Simulation summary

Within DFT-r2SCAN, O4 Sn1 Ti1 in I-4m2 (+1.5% isotropic strain within the (001) plane) is found to have an E(ε) − E(0) of 4.348 meV/atom and a mean in-plane stress σ_∥ (positive = tensile) of 3.847 GPa.
La1 O2 Rb1 in R3m was studied in DFT-HSE06, where its calculated min. direct gap equals 5.270 eV.
Within DFT-r2SCAN, Br1 Cl1 I2 K2 in P1 is found to have a volume of 40 Å³/atom.
In experiments on unstrained FeSi2 (orthorhombic β, Cmce), the band gap is 0.85 eV (298 K, direct). CaF2-type FeSi2 (+3.6% (001) biaxial strain, out-of-plane dimension fixed) was studied in DFT-HSE06, where its calculated bandgap energy equals 0.0 eV.
Cd1 Hg6 S7 in R3m was studied in PET-MAD-S 1.6 (machine-learned potential), where its Hill-averaged shear modulus G_H equals 11.74 GPa, its polycrystalline Young's modulus (Hill) equals 32.87 GPa, its elastic stiffness constant C11 equals 75.91 GPa, its elastic stiffness constant C12 equals 47.17 GPa, its elastic stiffness constant C13 equals 41.85 GPa and its elastic stiffness constant C33 equals 80.07 GPa.
Within DFT-r2SCAN, LiGaSSe in I212121 (-3% biaxial strain in the (010) plane) is found to have a lowest optical phonon frequency at Γ (imaginary shown as negative) of 90.49 cm-1.
HfSc3Co2 in Fmm2 was studied in SevenNet-0 (machine-learned potential), where its Hill-averaged shear modulus G_H equals 5.27 GPa, its polycrystalline Young's modulus (Hill) equals 15.45 GPa, its Poisson's ratio (Voigt–Reuss–Hill average) equals 0.465, its aggregate compressional wave velocity V_P equals 3.523 km s⁻¹, its isotropic aggregate V_S equals 0.904 km s⁻¹ and its elastic Debye temperature θ_D equals 116.2 K.
Experiment gives Cu2CdGeS4 (orthorhombic, Pmn21) a band gap of 2.05 eV. Cu2CdGeS4 in I-42m was studied in rSCAN, where its calculated bandgap energy equals 0.7 eV.
C6 Mo1 Si2 W3 in P3m1 was studied in MS-B86bl, where its density of states N(E) averaged over approximately E_F ± 0.4 eV equals 0.473 states/eV per atom.
C1 Ge1 Si2 in P-4m2 (7.5 GPa) was studied in DFT-PBEsol, where its resistivity–mean free path product in the basal plane equals 15.41 10⁻¹⁶ Ω m² and its ρλ figure of merit for c-axis transport equals 43.05 10⁻¹⁶ Ω m².
ScHBrI in R3m was studied in vdW-DF2, where its volume equals 24 Å³/atom.
Within DFT-r2SCAN, Mg3 Se2 Te3 Zn2 in Imm2 (remark: doubtful) is found to have a hole effective mass m_h* harmonically averaged over directions of 0.436 m₀.
RbGaGeBr6 in P312 (on the lattice of RbScGeBr6) was studied in DD-RSH-CAM, where its calculated min. direct gap equals 4.457 eV.
Within MS-PBEl, Fe1 Sb1 V1 in P63/mmc (-3% [1-100] uniaxial strain) is found to have a density of states N(E) averaged over approximately E_F ± 0.2 eV of 0.634 states/eV per atom.
Within DFT-PBEsol, KLiCdO2 in P3m1 (remark: doubtful) is found to have an average electronic part of the relative permittivity of 4.134, an average lattice thermal conductivity at 300 K of 3.314 W/mK, a κ_ph(300 K) perpendicular to the c axis of 3.755 W/mK, a c-axis κ_lat at 300 K of 2.432 W/mK, an isotopically pure lattice thermal conductivity κ_pure at 300 K, averaged over x, y and z of 3.338 W/mK and an orientationally averaged refractive index in the long-wavelength limit of 2.033.
As1 Ga4 P1 Sb2 in I-4 was studied in BEEF-vdW, where its heat of formation equals -0.3 eV/atom.